Calculated properties

Co2Y2SiC (space group Immm, no. 71) by DFT (r2SCAN) -> largest sphere-integrated spin magnetic moment 0.82 Bohr magnetons
Zn16PdY2 (space group R3m, no. 160) by DFT (r2SCAN) -> volume per atom 15.5 A^3/atom